Calculated properties

HSE06 predicts that the point defect Pt_Ga in wurtzite gallium mononitride (P63mc, #186) (charge +2, spin 1/2, about Cs symmetry, nucleus: Ga with 4 N at 1.92 to 2.01 Å, 3.28 Å from the atom with the most spin, mean of 2 alike) (remark: the isotropic part lacks core polarization) has a ⁶⁹Ga A-tensor eigenvalue of least magnitude of 11.2 MHz, a ⁶⁹Ga A-tensor eigenvalue of intermediate magnitude of 12.3 MHz and a largest-magnitude principal value of the ⁶⁹Ga hyperfine tensor of 19.8 MHz.